DFT results

monoclinic ZrHfO4 (space group Pc), complex formed by a C-for-O substitution and a C-for-O substitution, polar orthorhombic phase, Hf and Zr in alternate (001) planes, charge +2, on the O site with 2 Hf at 2.04 to 2.13 Å and 1 Zr at 2.17 Å and the O site with 2 Hf at 2.04 to 2.14 Å and 1 Zr at 2.17 Å, atom: Hf with 5 O at 1.96 to 2.16 Å and 2 C at 2.29 to 2.31 Å, 2.3 Å from the defect; PBEsol ΔSCF on r2SCAN geometries (remark: such values missed their lab check, which had only other elements; the frozen core may make Hf's shifts 10 to 20% too large); Hf 4f core-electron binding energy shift (ΔCEBE) relative to the pristine lattice 0.15 eV
reaction Mo(C6H6)* + O* → Mo(cyclo[CCHCHCHCHCH])* + OH* on Mo(321); harmonic transition-state theory on RPBE//rev-vdW-DF2 (remark: the barrier may be far too high, as the path may not begin at the reactant's lowest pose); log10 of the site-normalized forward rate constant in s⁻¹ at unit coverages, 200 °C 1.1; log10 of the site-normalized forward rate constant in s⁻¹ at unit coverages, 300 °C 3.2; log10 of the site-normalized forward rate constant in s⁻¹ at unit coverages, 400 °C 4.7; log10 kb (s⁻¹ per site, unit coverages) at 300 °C 5.4
the gas-phase dissociative ionization e⁻ + AlH3(CO) → AlH2(CO) + H⁺ + 2 e⁻; PBE0-D3(BJ)//ωB97X-D3(BJ) (remark: not checked against measurements); reaction threshold energy from thermochemistry at 0 K 16.56 eV
hybrid organosilica glass (SiCOH) with CH2 substituted for one in four bridging oxygens (simulation cell Si32C16O48H32), reaction Si-O + HCl → Si-Cl + H-O of one molecule with one Si-O bond, scission of one 1.63 Å bond chosen for its low-lying transition state, with 3 O and 1 C around the attacked silicon and 2 Si subtending 130° at the leaving oxygen; PBE0-D3(BJ) on r2SCAN+rVV10 geometries (remark: barely checked against measurements; the glass is a bond-switching model; probably about 0.2 eV too low, to judge by coupled cluster on molecules; the attacked bond doesn't fully break); TS energy (relative to the isolated molecule and bare glass) 0.88 eV; activation energy relative to the molecule's lowest-energy state next to the bond 1.39 eV
the gas-phase dissociative electron attachment e⁻ + SeBr2 → SeBr⁻ + Br; r2SCAN-D4//ωB97X-D3(BJ) (remark: not checked against measurements); reaction threshold energy from thermochemistry at 0 K -0.29 eV
the gas-phase dissociative ionization e⁻ + Si(GeH3)Cl3 → Si(GeH3)Cl2 + Cl⁺ + 2 e⁻; ωB97M-V//ωB97X-D3(BJ) (remark: not checked against measurements); reaction threshold energy from thermochemistry at 0 K 17.64 eV
O_i in amorphous InGaZnO4 generated with a cooling rate of 3 K/ps, at a site where it rests at charge 0 as a peroxide ion, with O bonded to In at 2.19 Å, In at 2.22 Å, Zn at 2.26 Å, and O bonded to Ga at 2.10 Å, Zn at 2.11 Å; DD-PBE0 (remark: a learned potential made the glass; not checked against measurements, and a related check on crystals missed; a single hole may be bound too weakly; one site in one model); effective two-electron correlation energy (U_eff) -0.60 eV
N_O defect in a-In-Ga-Zn-O with a cation ratio of In:Ga:Zn = 3:2:1, O site originally coordinated by two Ga (1.86, 1.95 Å) and one In (2.15 Å), Fermi level at the CBM, referenced to ½N2 and ½O2; HSE06 (relaxed in HSE06) (remark: a learned potential made the glass; not checked against measurements, and a related check on crystals missed; one site in one model); energy of formation for charge state +1 5.10 eV; energy of formation for charge state 0 4.35 eV; energy of formation for charge state -1 3.80 eV
gas-phase reaction GaBr3(NCMe) → GaBr3 + MeCN, NCMe: acetonitrile; a collision-limit estimate on CCSD(T)//PBE0-D3(BJ) (remark: not checked against measurements); log10(k∞,max/s⁻¹) at 200 °C 8.6; log10(k∞,max/s⁻¹) at 300 °C 10.2; log10(k∞,max/s⁻¹) at 400 °C 11.3
amorphous InGaO_x (In/Ga = 1/5), Ga atom (bonded to 4 O; 3.97 Å from the defect) at an O vacancy (charge +2; the missing O was bonded to 1 In and 2 Ga; nearest metals Ga at 2.0 Å, In at 2.4 Å, Ga at 2.5 Å, Ga at 3.4 Å and Ga at 3.7 Å); LAK on r2SCAN geometries (remark: such values missed their lab check; a learned potential made the glass; the structure isn't a minimum in HSE06; includes a lasting rearrangement of the glass); C_Q(⁷¹Ga) 13.2 MHz
rutile-structured TiO2 with Ti-site Ge substitution (1 in 16 f.u.), stress-free, space group Fmmm; r2SCAN+rVV10 (remark: not checked against measurements); mean bond distance around Ti 1.952 Å; shortest Ti–ligand distance 1.889 Å; effective co-ordination number of titanium 6; maximum Ti displacement from the ideal position 0.07 Å; mean bond distance around Ge 1.900 Å; shortest Ge–ligand distance 1.892 Å
amorphous In-Ga-Zn-O (In:Ga:Zn = 1:4:1), Ga atom (neighbours O at 1.81, 1.88, 1.93 and 1.95 Å; H at 2.13 Å; nearest metal Ga at 2.86 Å; 2.13 Å from the defect) at interstitial H (charge 0; as H on metal; nearest metals Zn at 1.7 Å, Ga at 2.1 Å, Ga at 2.6 Å, Ga at 2.7 Å and Ga at 3.1 Å); LAK on r2SCAN geometries (remark: a learned potential made the glass; this form is never the stable one in HSE06); s contribution to the local spin moment in the PAW sphere -0.005 electrons; p component of the local spin magnetization in the PAW sphere -0.004 electrons; spin-up minus spin-down d occupation in the atom's PAW sphere 0.006 electrons
gas-phase reaction HfCl4 + HOSiH2OSiH2OH → Hf(OSiH2OSiH2OH)Cl3 + HCl, second reactant: a molecular model of a pair of neighbouring silanols; surface modeled: silica; PW6B95-D3(BJ)//ωB97X-D3(BJ) (remark: not checked against measurements; the saddle lies below the separated products; a proton relay through the neighboring OH wasn't searched, and can be far lower; another of the model's groups binds in the highest saddle, which may lie too low); activation enthalpy at 298 K relative to the separated reactants on the singlet surface -63.8 kJ/mol
amorphous In-Ga-Zn-O (In:Ga:Zn = 1:3:2), O atom (bonded to 2 Ga and 1 Zn; 3.40 Å from the defect) at an O vacancy (charge 0; the missing O was bonded to 1 In, 1 Ga and 1 Zn; nearest metals Zn at 1.7 Å, In at 2.0 Å, Ga at 2.6 Å, Zn at 3.2 Å and Ga at 3.6 Å); HSE06 on r2SCAN geometries (remark: such values missed their lab check; a learned potential made the glass); ¹⁷O quadrupole coupling C_Q (eQV_zz/h) 3.88 MHz
OH- and H-passivated Ge(100)-2×1 (one of each per dimer, OH lining one side of the row and H the other), Si atom (in C3H9Si; bonded to 3 C, and to O of the surface) of reacted SiMe3Cl (split into C3H9Si (on O) and Cl (with no bond to the surface)), at a coverage of 0.78/nm²; HSE06 ΔSCF on r2SCAN+rVV10 geometries (remark: its lab check passed, but had no case like this; other products may be lower); Si 2p3/2 binding energy (referenced to the vacuum level of the adsorbate-free surface, calibrated to one measured line) 105.91 eV
the gas-phase dissociative electron attachment e⁻ + GeN → Ge⁻ + N, parent molecule: germanium mononitride; PBE0-D3(BJ)//ωB97X-D3(BJ) (remark: not checked against measurements); reaction threshold energy from thermochemistry at 0 K 2.12 eV
ferroelectric NbLiO3 (space group R3c), P-for-Li substitution; DD-RSH-CAM; distance between P and its nearest neighbor O in the 0 charge state 1.64 Å; Δr(P) from the lattice site, q = 0 1.03 Å
zinc-blende InP, Ga-for-P substitution, spin-polarized, total moment 1 μB at charge state -1 and 0 μB at charge state -2; HSE06 + one-dimensional multiphonon theory (remark: other routes probably dominate; such values missed their lab check badly, and real capture can be far faster); direct non-radiative multiphonon capture cross-section for electrons at room temperature, defect initially in charge state -1 1.2e-17 cm²; direct non-radiative multiphonon capture cross-section for electrons at 150 K, defect initially in charge state -1 1.1e-17 cm²; direct non-radiative multiphonon capture cross-section for electrons at 450 K, defect initially in charge state -1 1.1e-17 cm²; nonradiative electron capture coefficient at room temperature, direct multiphonon emission, for a center initially in charge state -1 4.9e-10 cm³/s; thermal activation energy of σn near 300 K, electron capture at q = -1 0.00 eV
Ge_i in amorphous Si3N4, defect charge 0, energetically preferred site of each cell, arithmetic mean over cells; r2SCAN+rVV10 on r2SCAN geometries (remark: not checked against measurements; a learned potential made the glass; the guest binds to a flaw of the glass in some cells); solution energy with respect to elemental bulk Ge 1.86 eV; solution energy referenced to the isolated Ge atom -2.20 eV
monoclinic ZrO2, complex formed by an interstitial H atom and an interstitial H atom, charge-state-specific ground-state geometry; DFT-HSE06 (remark: the pair may not be bound; not checked against measurements); variation in defect formation energy with Fermi level at the top of the valence band, charge state +2, isotropic volume change of -1.5% 12 meV; variation in defect formation energy with Fermi level at the top of the valence band, charge state +2, isotropic volume change of +1.5% -65 meV; strain-induced shift in formation energy under -2% in-plane biaxial strain on (001), q = +2, EF = E_VBM 84 meV; strain-induced shift in formation energy under +2% in-plane biaxial strain on (001), q = +2, EF = E_VBM -146 meV; strain-induced shift in formation energy for charge state q = +2 with EF at the valence band maximum, uniaxial stress along [100], ε = -1% -50 meV; strain-induced shift in formation energy for charge state q = +2 with EF at the valence band maximum, uniaxial stress along [100], ε = +1% 34 meV
Pca21-phase ZrO2 doped with 6.25% Y and 6.25% Sc (cation-site basis) and containing 3.12% compensating O vacancies (O-site basis), zero pressure, single Zr28Y2Sc2O62 SQS realization, lowest switching path found with all atoms free to move independently, 32 f.u.; HSE06 on r2SCAN+rVV10 geometries (remark: not checked against measurements; a more distorted form of the stress-free polar phase is lower); barrier height for polarization switching 18.4 meV per formula unit
gas-phase dissociative electron attachment e⁻ + AlH2Me → AlHMe⁻ + H; ωB97M-V//ωB97X-D3(BJ) (remark: not checked against measurements); reaction threshold energy from thermochemistry at 0 K 2.70 eV
amorphous In-Ga-Zn-O (In:Ga:Zn = 3:1:1), In atom (bonded to 6 O at 2.03 to 2.29 Å), pristine, quenched model 2; HSE06 on r2SCAN geometries (remark: such values missed their lab check, which had only other elements; a learned potential made the glass); C_Q(¹¹⁵In) 201 MHz
diamond cubic Si, complex formed by a Si vacancy and an interstitial F atom, charge-state-specific ground-state geometry; DFT-HSE06; ε(+1/0) − E_VBM at ΔV/V = -1.5% (hydrostatic) 0.339 eV; charge transition level ε(+1/0) relative to the VBM at +2% biaxial strain in the (001) plane, most favorable defect orientation 0.228 eV
the reaction Al(CH3CH(CH2)CH3)I2* → AlI2* + CH3CH(CH2)CH3* on Al-terminated γ-TiAl(110); r2SCAN+rVV10//rev-vdW-DF2 (remark: this method puts whole depositions too far uphill; the slab's lower magnetic state isn't used); reaction energy relative to isolated adsorbed species, without coadsorbate interactions 0.15 eV
amorphous SiO2 with 4.1 OH per nm², reaction [C4H9O3P]H* + Hf(MeCp)2Me(OMe) → [C4H9O3P]Hf(MeCp)2(OMe)* + CH4 (Hf(MeCp)2Me(OMe) = methoxo(methyl)bis(methylcyclopentadienyl)hafnium) at a full inhibitor layer of butylphosphonic acid (bound by BuPO3H2 + OH* → PC4H10O3* + H2O; 3.4 per nm²), 1.45 nm² cell, gas at 10 Pa; transition-state theory on ωB97M-V//r2SCAN+rVV10 (remark: not checked against measurements; a spectator ligand has slipped on or left its metal; from a constrained structure, not a true saddle; one patch of a glass that a learned potential made; the slab has a lower form; the top may be a constrained point on the way into the layer; with estimated vibrations); lg(k_rev/s⁻¹), T = 250 °C -11.7
the reaction WCl6* + Al* → WCl5* + AlCl* on W(110); harmonic transition-state theory on rev-vdW-DF2 (remark: this method missed its lab check on barriers; a lower minimum lies just before the saddle; the saddle is mainly another motion than the bond's breaking; further bonds break past the saddle); log10 of the site-normalized forward rate constant in s⁻¹ at unit coverages, 200 °C 12.6; log10 of the site-normalized forward rate constant in s⁻¹ at unit coverages, 300 °C 12.6; log10 of the site-normalized forward rate constant in s⁻¹ at unit coverages, 400 °C 12.5
amorphous HfAl2O5, reaction Al-O + NH3 → Al-NH2 + H-O of one molecule with one Al-O bond, at one 1.79 Å bond picked as typical, with the attacked Al bonded to 4 O, and the leaving O to 1 Al and 2 Hf at angles of 120° and 128° to the bond, with the molecule beside it, before it reacts; r2SCAN+rVV10 (remark: a learned potential made the glass; other bonds change too); Bader effective charge of the Al being attacked 2.50 e; Bader charge of the leaving oxygen -1.45 e; Bader charge of the molecule-derived N -1.38 e; net atomic charge of the transferred H from Bader analysis 0.46 e
amorphous In-Ga-Zn-O (In:Ga:Zn = 1:3:6), O atom (bonded to 1 In and 2 Zn; 3.46 Å from the defect) at an O vacancy (charge 0; the missing O was bonded to 2 In, 1 Ga and 1 Zn; nearest metals Zn at 1.8 Å, In at 1.8 Å, Ga at 2.3 Å, In at 2.6 Å and Zn at 3.3 Å); HSE06 on r2SCAN geometries (remark: such values missed their lab check; a learned potential made the glass; it may ionize in a larger cell; the sign means little, as η is near 1); ¹⁷O quadrupole coupling C_Q (eQV_zz/h) -5.14 MHz
single Mo adatom on Ta(110) with Zn in a quarter of its top layer; DFT-PBEsol (remark: the same calculation in r2SCAN+rVV10 missed its lab check on metal adatoms; the added element's arrangement is assumed); ΔE_ads from the free atom (negative = exothermic) -5.749 eV
hexagonal Os (space group P6_3/mmc), Ti replacing Os at the I2 fault, (0001) plane,; DFT-r2SCAN (remark: not checked against measurements); segregation energy at the site closest to the fault plane (negative = bound) -0.313 eV
zinc-blende GaSb, interstitial P atom, chemical potentials referenced to the elemental phases; rev-vdW-DF2 with HSE06 band edges (remark: an unsure finite-size correction; a lower state may be missing; not checked against measurements); defect formation enthalpy with the Fermi energy at midgap 2.40 eV; most stable charge state with the Fermi level at midgap -1 e